Calculated properties

Formula & Symmetry & Case & Functional & Remark & Result \\
\hline
bare (0001)-oriented ruthenium surface & - & C atom (in CH3; bonded to 3 H, and to 3 Ru of the surface) of the adsorbed product of the step GaMe3 → GaMe2* + Me*, coverage 0.99 × 10¹⁴ cm⁻² & r2SCAN on r2SCAN+rVV10 geometries & the product may have lower forms & Bader charge on C in the ground state -0.44 e; Bader charge on C in the core-hole state, including the charge of the hole -1.20 e; Bader electrons gained by the adsorbate upon core-hole creation (overestimates the charge transfer) 0.71 \\
GaN in the NaCl (B1) structure containing 4.17% zinc and 4.17% silicon on the metal sites & - & zero external stress, random alloy modelled by one Ga$_{44}$Zn$_2$Si$_2$N$_{48}$ SQS & HSE06 on r2SCAN+rVV10 geometries & this method missed its lab check & calculated electronic band gap (counting any defect levels) 1.75 eV \\
IGZO (InGaZnO$_4$) & P2/m & lithium substituting for zinc, Ga and Zn ordered in rows, charge +1, spin 1, about C1 symmetry, nucleus: In with 6 O at 2.15 to 2.26 Å, 3.09 Å from the atom with the most spin & PBEsol on HSE06 geometries & - & quadrupolar coupling constant C$_Q$ of ¹¹⁵In 195 MHz; net spin within the atom's Voronoi cell -0.002 electrons \\
(101)-oriented α-cristobalite SiO$_2$ with a single-silanol surface concentration of 4.9 × 10¹⁴ cm⁻² & - & O atom (in Cl2HHfO; bonded to H and Hf; accepting an H bond from O) of the adsorbed product of the step O-HfCl3* + H2O → O-HfCl2(OH)* + HCl (earlier: HfCl4 binds at O-H and loses Cl as HCl), coverage 0.61 × 10¹⁴ cm⁻² & r2SCAN+rVV10 & the product may have lower forms & bond length d(O-H) 0.96 Å; bond length d(O-Hf) 1.99 Å; d(H···A) of the H-bond accepted from O 1.78 Å; height h above the top non-H atom of the adsorbate-free slab 1.4 Å \\
chlorinated monoclinic HfO2(-111), with 2.3 terminal Cl and 6.9 bridging Cl per nm² & - & surface O atom (bonded to 3 Hf; 2.8 Å below the surface's top heavy atom; one of 9 alike) & PBEsol ΔSCF on r2SCAN+rVV10 geometries & its lab check passed, but had no case like this & O 1s photoelectron peak position on a vacuum-referenced binding-energy scale calibrated with one experimental line 536.73 eV; O 1s CLS relative to the substrate component -0.33 eV \\
TiCuSi & Pnma & r2SCAN structure, axes b < a < c & DFT (PBEsol) & - & areal ballistic conductance for transport normal to the (001) plane 0.337 ×10¹⁵ S/m²; areal ballistic conductance for transport normal to the (100) plane 0.517 ×10¹⁵ S/m²; areal ballistic conductance for transport normal to the (010) plane 0.345 ×10¹⁵ S/m²; areal ballistic conductance for transport normal to the (110) plane 0.388 ×10¹⁵ S/m²; areal ballistic conductance for transport normal to the (101) plane 0.467 ×10¹⁵ S/m²; areal ballistic conductance for transport normal to the (011) plane 0.348 ×10¹⁵ S/m² \\
aqueous cleavage of the Si-O bond of SiF2-O in the ring SiF2O(SiH2O)2 (a cluster model of strained SiO2) by F⁻ & - & explicit solvation by 3 further H2O, 1 mol dm⁻³ etchant, by an associative mechanism & LC-ωPBE-D3(BJ)/SMD//B3LYP-D4 & this method missed its lab check & maximum Gibbs energy rise from the reactants or any minimum to a later transition state at 25 °C 32.8 kJ mol⁻¹; log10 of the Eyring rate constant per bond (s⁻¹) at 25 °C and 1 M etchant 7.0 \\
MoO$_2$I* dissociation to MoOI* + O* over the hexagonal MoSi$_2$(10$\bar{1}$1) surface with Si termination & - & - & harmonic transition-state theory on rev-vdW-DF2 & this method missed its lab check on barriers; no saddle, as the path falls straight to the products & log10(k$_f$/s⁻¹) at 200 °C 3.2; log10(k$_f$/s⁻¹) at 300 °C 4.9; log10(k$_f$/s⁻¹) at 400 °C 6.0; log10 of the reverse rate coefficient in s⁻¹ per surface site at 300 °C, for unit coverages of the reacting species 4.2 \\
4H-silicon carbide & P6$_3$mc & boron substituting for carbon, at the k site of C, total magnetic moment 2 μ_B for q = +1 and 1 μ_B for q = 0 & DD-r2SCAN & such values missed their lab check & emission linewidth at 0 K for electron capture by the +1 charge state 0.41 eV \\
N on Se's site in free-standing monolayer WSe2 (2H) under 2% biaxial compression & - & - & r2SCAN+rVV10+SOC & such values missed their lab check & (0/−) defect level above the top of the valence band 0.41 eV; (0/−) defect level below the bottom of the conduction band 1.01 eV; absolute (0/-1) transition level (vacuum level = 0) -4.61 eV \\
Cl-terminated Si(001)-2×1 (except at the reaction site) & - & reaction CH3* + H* → CH4(g) (recombinative desorption) at the two atoms of one dimer (Si-CH3 and Si-H), computational cell spanning 2.36 nm^2 & HSE06-D3(BJ)//r2SCAN+rVV10 with a ωB97M-V cluster correction & r2SCAN+rVV10 missed its lab check on barriers; the reference surface relaxed to a lower form & activation energy E$_a$ 3.09 eV; reverse barrier from the adsorbed products 1.11 eV \\
hydroxylated m-ZrO$_2$($\bar{1}$11), bridging OH coverage 4.5 nm⁻² & - & reaction O-H* + MoCl5 → O-MoCl4* + HCl at a full inhibitor layer of aniline (bound by aniline + OH* → C6H6N* + H2O; 2.3 per nm²), less one molecule per cell,, 1.33 nm² periodic slab model & optB88-vdW//r2SCAN+rVV10 & not checked against measurements; its electronic state is in doubt & saddle-point energy relative to the isolated reactants -1.79 eV; ΔE‡ (from the adsorbed state) 0.60 eV; increase in TS energy caused by the inhibitor, relative to the uninhibited surface, each at its best site 0.08 eV \\